Computed values

amorphous Cu65O35, melt-quenched, atoms at rest | PBEsol + Kubo-Greenwood (remark: the same calculation in r2SCAN missed its lab check on glasses; the true value may be far higher, owing to localization; a learned potential made the glass) | residual electrical resistivity 599 μΩ-cm
titanium monoaluminide (P4/mmm), antisite mixing between the sublattices, LRO parameter 0.75, ordered = 1, random = 0, no phonons, orientation-averaged | PBEsol + Kubo-Greenwood (remark: not checked against measurements) | residual electrical resistivity 129 μΩ-cm
Al<sub>3</sub>Lu (Pm-3m), random distribution of aluminum vacancies, 5.8 defects per 100 lattice sites, i.e. 8% of the Al sublattice, static lattice, directionally averaged | LDA + Kubo-Greenwood on PBEsol geometries (remark: not checked against measurements) | residual electrical resistivity 67.4 μΩ-cm | concentration-normalised residual resistivity of the defects 12 μΩ cm per % of sites
Ir (Fm-3m), randomly placed Cu atoms on Ir sites, 2.9 per 100 lattice sites, atoms at rest, averaged over directions | r2SCAN + Kubo-Greenwood on PBEsol geometries (remark: not checked against measurements) | residual electrical resistivity 10.3 μΩ-cm | concentration-normalised residual resistivity of the defects 3.6 μΩ cm per % of sites
copper dialuminide (I4/mcm), random distribution of copper vacancies, 11.9 defects per 100 lattice sites, i.e. 36% of the Cu sublattice, static lattice, directionally averaged | LDA + Kubo-Greenwood on PBEsol geometries (remark: not checked against measurements; a cell changed shape, which a film might not allow) | residual electrical resistivity 13.7 μΩ-cm | concentration-normalised residual resistivity of the defects 1.2 μΩ cm per % of sites
rhodium aluminide (Pm-3m), H atoms dispersed at random in the lattice interstices, N<sub>defects</sub>/N<sub>sites</sub> = 2.8/100, static ions, directional average | PBEsol + Kubo-Greenwood (remark: not checked against measurements) | residual electrical resistivity 14.7 μΩ-cm | concentration-normalised residual resistivity of the defects 5.2 μΩ cm per % of sites
rhodium monosilicide (Pnma), O atoms dispersed at random in the lattice interstices, N<sub>defects</sub>/N<sub>sites</sub> = 3.0/100, static ions, directional average | PBEsol + Kubo-Greenwood (remark: not checked against measurements; may be somewhat high, as the method gives the perfect crystal a resistivity too; the host has few or slow carriers, so it may be off severalfold; many defects may have changed form on relaxing) | residual electrical resistivity 169 μΩ-cm | concentration-normalised residual resistivity of the defects 56 μΩ cm per % of sites
tantalum heminitride (P-3m1), random substitution of tantalum by silicon, 12.1 defects per 100 lattice sites, i.e. 18% of the Ta sublattice, static lattice, directionally averaged | PBEsol + Kubo-Greenwood (remark: not checked against measurements; the lattice partly rebuilt itself on relaxing; a cell changed shape, which a film might not allow) | residual electrical resistivity 120 μΩ-cm | concentration-normalised residual resistivity of the defects 9.9 μΩ cm per % of sites
amorphous Al2Y, melt-quenched, atoms at rest | r2SCAN + Kubo-Greenwood on PBEsol geometries (remark: this method missed its lab check on glasses; a learned potential made the glass) | residual electrical resistivity 174 μΩ-cm
titanium disilicide (Cmcm), O atoms dispersed at random in the lattice interstices, N<sub>defects</sub>/N<sub>sites</sub> = 6.1/100, static ions, directional average | LDA + Kubo-Greenwood on PBEsol geometries (remark: not checked against measurements) | residual electrical resistivity 144 μΩ-cm | concentration-normalised residual resistivity of the defects 24 μΩ cm per % of sites
amorphous Al3V, melt-quenched, atoms at rest | LDA + Kubo-Greenwood on PBEsol geometries (remark: the same calculation in r2SCAN missed its lab check on glasses; a learned potential made the glass) | residual electrical resistivity 167 μΩ-cm
amorphous Ta60Si15N25, melt-quenched, atoms at rest | PBEsol + Kubo-Greenwood (remark: the same calculation in r2SCAN missed its lab check on glasses; a learned potential made the glass) | residual electrical resistivity 190 μΩ-cm
PtSi (Pnma), randomly placed Pt atoms on Si sites, 6.0 per 100 lattice sites, or 12% of the Si sites, atoms at rest, averaged over directions | LDA + Kubo-Greenwood on PBEsol geometries (remark: not checked against measurements; the perfect host distorts too; part may come from the host's own distortion; a cell changed shape, which a film might not allow) | residual electrical resistivity 113 μΩ-cm | concentration-normalised residual resistivity of the defects 19 μΩ cm per % of sites
ditungsten nitride (I4<sub>1</sub>/amd), random distribution of tungsten vacancies, 3.1 defects per 100 lattice sites, i.e. 5% of the W sublattice, static lattice, directionally averaged | PBEsol + Kubo-Greenwood (remark: not checked against measurements) | residual electrical resistivity 80.9 μΩ-cm | concentration-normalised residual resistivity of the defects 26 μΩ cm per % of sites
scandium trialuminide (Pm-3m), H atoms dispersed at random in the lattice interstices, 12.0 for every 100 sites of the host lattice, starting from the site picked by a DFT search, stationary atoms, mean over transport directions | PBEsol + Kubo-Greenwood (remark: not checked against measurements; the interstitials may not be on their most stable site; another site could change it twofold or more) | residual electrical resistivity 20.9 μΩ-cm | concentration-normalised residual resistivity of the defects 1.7 μΩ cm per % of sites
ZrN (Fm-3m), randomly placed Si atoms on Zr sites, 2.9 per 100 lattice sites, or 6% of the Zr sites, atoms at rest, averaged over directions | PBEsol + Kubo-Greenwood (remark: not checked against measurements) | residual electrical resistivity 30.1 μΩ-cm | concentration-normalised residual resistivity of the defects 10 μΩ cm per % of sites
ruthenium monosilicide (Pm-3m), random substitution of silicon by ruthenium, 2.8 defects per 100 lattice sites, i.e. 6% of the Si sublattice, static lattice, directionally averaged | r2SCAN + Kubo-Greenwood on PBEsol geometries (remark: not checked against measurements; over 15% unsure, as the sampled cells differ) | residual electrical resistivity 83.0 μΩ-cm | concentration-normalised residual resistivity of the defects 29 μΩ cm per % of sites
PdAl (P2<sub>1</sub>3), random substitution of palladium by aluminum, 6.2 defects per 100 lattice sites, i.e. 12% of the Pd sublattice, static lattice, directionally averaged | LDA + Kubo-Greenwood on PBEsol geometries (remark: not checked against measurements) | residual electrical resistivity 73.2 μΩ-cm | concentration-normalised residual resistivity of the defects 12 μΩ cm per % of sites
osmium monosilicide (Pm-3m), random substitution of silicon by osmium, 6.1 defects per 100 lattice sites, i.e. 12% of the Si sublattice, static lattice, directionally averaged | r2SCAN + Kubo-Greenwood on PBEsol geometries (remark: not checked against measurements; run without spin, though such a defect may be magnetic; spin-orbit coupling, which is left out, would probably raise it) | residual electrical resistivity 167 μΩ-cm | concentration-normalised residual resistivity of the defects 27 μΩ cm per % of sites
nickel monoaluminide (Pm-3m), C atoms dispersed at random in the lattice interstices, 6.1 for every 100 lattice sites, starting position chosen with an ML potential, no atomic motion, mean over directions | r2SCAN + Kubo-Greenwood on PBEsol geometries (remark: not checked against measurements; the interstitials may not be on their most stable site; another site could change it twofold or more; many interstitials left their starting site) | residual electrical resistivity 89.9 μΩ-cm | concentration-normalised residual resistivity of the defects 15 μΩ cm per % of sites
iridium monosilicide (Pnma), random distribution of silicon vacancies, 3.0 defects per 100 lattice sites, i.e. 6% of the Si sublattice, static lattice, directionally averaged | PBEsol + Kubo-Greenwood (remark: not checked against measurements; part may come from the host's own distortion; a cell changed shape, which a film might not allow) | residual electrical resistivity 190 μΩ-cm | concentration-normalised residual resistivity of the defects 63 μΩ cm per % of sites
amorphous solid HfSi, melt-and-quench structure, atoms held fixed | LDA + Kubo-Greenwood on PBEsol geometries (remark: the same calculation in r2SCAN missed its lab check on glasses; a learned potential made the glass) | residual electrical resistivity 195 μΩ-cm
elemental rhodium (Fm-3m), O atoms dispersed at random in the lattice interstices, N<sub>defects</sub>/N<sub>sites</sub> = 2.9/100, static ions, directional average | LDA + Kubo-Greenwood on PBEsol geometries (remark: not checked against measurements) | residual electrical resistivity 10.8 μΩ-cm | concentration-normalised residual resistivity of the defects 3.7 μΩ cm per % of sites
gold dialuminide (Fm-3m), antisite mixing between the sublattices, LRO parameter 0.74, ordered = 1, random = 0, no phonons, orientation-averaged | PBEsol + Kubo-Greenwood (remark: not checked against measurements; spin-orbit coupling, which is left out, would probably raise it) | residual electrical resistivity 27.1 μΩ-cm